Calculated properties

Ba3YAl8 in R3m; DFT (r2SCAN); formation energy per atom: -0.27 eV/atom
Cs6Au2H3Cl in C2/m; r²SCAN+rVV10 shifted to the HSE06 gap; n(589 nm) at 8° from c: 2.16; 589 nm index of refraction with vibration direction approximately normal to (100): 2.43; n (E ∥ b, λ = 589 nm): 3.40